Calculations on GaAlS2Se (Cm) with HSE06 yield a calculated maximum bandgap in the neighbourhood of the Fermi energy of 2.939 eV and a calculated E_gap (HOMO-LUMO) of 2.939 eV. Calculations on In4GaAs4Sb (Imm2) with PBE0 yield a calculated maximum bandgap in the neighbourhood of the Fermi energy of 0.642 eV and a calculated E_gap (HOMO-LUMO) of 0.642 eV. With SCAN+rVV10, we obtain for Sc2In3Ga3N8 (Cm) a calculated maximum bandgap in the neighbourhood of the Fermi energy of 1.417 eV and a calculated E_gap (HOMO-LUMO) of 1.417 eV. Calculations on Ba2Sc2O5 (Pbam) with N12-SX yield a calculated maximum bandgap in the neighbourhood of the Fermi energy of 4.252 eV and a calculated E_gap (HOMO-LUMO) of 4.252 eV. Calculations on In12Ga3Si2N13 (P1) (close pair) with SCAN0 yield a calculated maximum bandgap in the neighbourhood of the Fermi energy of 1.240 eV and a calculated E_gap (HOMO-LUMO) of 1.240 eV. With HSE06, we obtain for the point defect Te_Sb in InAl3As2Sb2 (P-4m2) (1 in every 8 substituted) a calculated maximum bandgap in the neighbourhood of the Fermi energy of 1.447 eV and a calculated E_gap (HOMO-LUMO) of 0.000 eV. Calculations on Zn4B6O13 (I-43m) with sX-LDA yield a calculated maximum bandgap in the neighbourhood of the Fermi energy of 5.340 eV and a calculated E_gap (HOMO-LUMO) of 5.340 eV. When Zn4B6O13 (I-43m) is measured, the band gap is 5.8 eV. Calculations on the point defect Ca_Mg (6-fold site) in tetragonal Mg2TiO4 (1 in every 8 substituted) with HSE06 yield a calculated maximum bandgap in the neighbourhood of the Fermi energy of 5.074 eV and a calculated E_gap (HOMO-LUMO) of 5.074 eV.